First-principles data

MoRu [P6̄m2] / PET-MAD-S 1.6 (machine-learned potential) (remark: without LO-TO splitting) / highest Γ-point phonon frequency 148 cm⁻¹
Pd₆Pt₂Ag [Immm] / DFT-PBEsol / D(E) averaged from about 0.4 eV below to about 0.4 eV above EF 1.515 states/eV per atom / GH 66.28 GPa / Hill Young's modulus EH 180.0 GPa / largest normal-mode wavenumber at the simulation cell's Brillouin-zone center 199.5 cm⁻¹ / enthalpy of mixing ΔH_mix from the I4/mmm end members Pt₈Ag and Pd₈Ag -17.50 meV per atom / ν (Hill average) 0.358